Calculated properties

orthorhombic GdBCO (Ba2GdCu3O7) (Pmmm, orthorhombic) by r²SCAN+U => maximum magnetic moment on an individual atom 6.89 Bohr magnetons, saturation magnetic polarisation J_s 0.00 T, abs((N_↑ − N_↓)/(N_↑ + N_↓)) at E_F 0.00 %, energy change from FM to the most stable non-FM ordering -47 meV per magnetic atom [observed: ordered moment 7.4 μB (for Gd, neutron diffraction)]
Hf3Fe2Si3 (Cmcm), (010) surface by r²SCAN => adsorption energy E_ads of O at the r2SCAN level -1.888 eV
tetragonal AgIn2AsS2 (I-4m2, tetragonal) by r²SCAN+rVV10 => volume per atom 26 Å³/atom
orthorhombic AgCd2GaS4 (Pmn2_1, orthorhombic) by the study of doping limits (r²SCAN+rVV10, against HSE06's band edges) => n-type pinning energy below the CBM 0.34 eV, p-type pinning energy relative to the VBM 0.72 eV